Task: estimate the DFT-LDA result for TaReS3Se (P3m1).
Answer: calculated VBM–CBM gap 0.00 eV

Q: What does TPSSh give for rhombohedral Mg₂LaTaSe₆ (R3̄)?
A: The calculated VBM–CBM gap is 1.16 eV.

Q: What does HSE06 hybrid DFT give for orthorhombic Al₃GaC₂O₂ (Fmm2) (+0.8% uniaxial deformation along [010])?
A: The calculated VBM–CBM gap is 1.97 eV.

Task: estimate the HSE06 hybrid DFT result for trigonal Ge₅Si (P3m1) (uniaxial strain ∥ [0001]: +1.6%, transverse dimensions constant).
Answer: calculated VBM–CBM gap 0.89 eV

Q: What does HSE06 hybrid DFT give for Sr2ZnO2Br2 (C2/m) (-0.5% biaxial strain in the (100) plane)?
A: The calculated VBM–CBM gap is 5.12 eV.

Task: estimate the HSE06 hybrid DFT result for BeO (P42/mnm) (-2% uniaxial strain along [110]).
Answer: calculated VBM–CBM gap 9.23 eV
Experiment gives unstrained BeO (P63mc) a band gap of 10.59 eV (ground-state structure, not zinc-blende; at Γ).

Task: estimate the HISS result for orthorhombic NiAu₅Pd₂ (C222).
Answer: calculated VBM–CBM gap 0.00 eV

Q: What does HISS give for PbSe (P4/nmm)?
A: The calculated VBM–CBM gap is 0.74 eV.
In experiments on PbSe (phase not stated), the band gap is 0.26 eV (300 K, thermal band gap).

Task: estimate the r²SCAN+D3(BJ)-ATM result for orthorhombic zirconium(IV) oxide (ZrO₂) (Pnma).
Answer: calculated VBM–CBM gap 4.72 eV
Experimentally, ZrO2 (phase not stated) has a band gap of 5.8 eV.

Q: What does HSE06 hybrid DFT give for AgAuIn4 (P4/mmm)?
A: The calculated VBM–CBM gap is 0.00 eV.

Q: What does MS2 give for tetragonal Cd₄S₃Se (I4/mmm) (uniaxial strain ∥ [100]: +2%, transverse dimensions constant)?
A: The calculated VBM–CBM gap is 0.28 eV.

Q: What does rVV10 give for trigonal ZrSnSe₂Te₂ (P3m1) (using the ZrTiSe₂Te₂ cell parameters)?
A: The calculated VBM–CBM gap is 0.00 eV.